When YSc4 (I4/mmm, tetragonal) is calculated with rev-vdW-DF2 (remark: doubtful: it includes the strain energy of another functional's geometry), the formation energy is 0.1 eV/atom.
When Ba2SrTaO6 (C2/m) is calculated with SevenNet-0 (machine-learned potential) (remark: without LO-TO splitting), the maximum zone-center phonon frequency (no LO-TO splitting) is 696 cm⁻¹.
We ran PET-OMat-S (machine-learned potential) on rhodium on the cobalt site in IrCoGa2 (P4/mmm, tetragonal) (sublattice concentration 1/8) and found that its substitution energy E_sub is -0.7 eV.
We ran r²SCAN on Cu6InSn(11-20) surface (P-6m2, hexagonal) (10.9 Å thick) and found that its mean distance to the closest neighbouring atom is 2.516 Å, its film thickness (nucleus to nucleus) is 9.988 Å and its minimum interatomic distance is 2.410 Å.